Simulation summary

Mg on Hf's site near the interface of monoclinic HfO2(001) on amorphous SiO2 (m-HfO$_2$, 1.2 Å from interface 2, 7×O coordination) was studied in HSE06 hybrid DFT (remark: one site in one model; involves a charge at which the stack's own anions bond to each other; this method missed its lab check; includes rebonding), where its mass-weighted displacement ΔQ between the charge states (+2/0) equals 9.4 amu^½ Å.

Within r2SCAN meta-GGA, a $\mathrm{C_{O}}$ center in wurtzite zinc monoxide in P6$_3$mc, no. 186 (total magnetic moment 0 μB for q = +4 and 1 μB for q = +3) (remark: the same atoms are lower as another defect; one charge is never the lowest (negative U); an unsure charge correction) is found to have a mass-weighted displacement ΔQ between the charge states (+4/+3) of 6.69 amu^½ Å and a largest displacement of an atom between the charge states (+4/+3) of 0.44 Å.

P on Si's site next to interstitial H in alpha-quartz SiO2 in P3221 (net spin 0 μB at charge 0 and 1 μB at charge -1) was studied in HISS (remark: one charge is never the lowest (negative U)), where its mass-weighted displacement ΔQ between the charge states (0/-1) equals 5.80 amu^½ Å and its largest displacement of an atom between the charge states (0/-1) equals 0.66 Å.

Within HISS, Cu on Ga's site in zinc-blende GaP in F-43m (net spin 2 μB at charge 0 and 1 μB at charge -1) is found to have a mass-weighted displacement ΔQ between the charge states (0/-1) of 1.70 amu^½ Å and a largest displacement of an atom between the charge states (0/-1) of 0.07 Å.

$\mathrm{Se_{Si}}$–$\mathrm{Al_{Si}}$ in diamond cubic elemental silicon (total magnetic moment 0 μB for q = +1 and 1 μB for q = 0) was studied in r2SCAN meta-GGA, where its mass-weighted displacement ΔQ between the charge states (+1/0) equals 0.83 amu^½ Å and its largest displacement of an atom between the charge states (+1/0) equals 0.07 Å.

Within HSE06 hybrid DFT, Ga substituting for Si near the Si$_3$N$_4$/GaN interfaces on both polar faces (depth 4.0 Å in a-Si$_3$N$_4$ from interface 1 with the Ga face (0001) of GaN, site with 4 N neighbours) (remark: one site in one model; a metastable level; its rebonding leaves an atom further out short of a bond; involves a charge at which the stack's own anions bond to each other; this method missed its lab check; includes rebonding) is found to have a mass-weighted displacement ΔQ between the charge states (+1/0) of 10.3 amu^½ Å.

Within HSE06 hybrid DFT, Rh on Hf's site in HfZrO4 in Pc (net spin 1 μB at charge -2 and 0 μB at charge -3, in a metastable form at charge -2) is found to have a mass-weighted displacement ΔQ between the charge states (-2/-3) of 3.13 amu^½ Å and a largest displacement of an atom between the charge states (-2/-3) of 0.43 Å.

$\mathrm{N_{i}}$–$\mathrm{S_{C}}$ in 4H-carborundum (h configuration on the C sublattice, M(q = +1) = 0 μ_B, M(q = 0) = 1 μ_B, with the q = 0 state metastable) was studied in DD-r2SCAN (remark: one charge is never the lowest (negative U)), where its mass-weighted displacement ΔQ between the charge states (+1/0) equals 1.32 amu^½ Å and its largest displacement of an atom between the charge states (+1/0) equals 0.20 Å.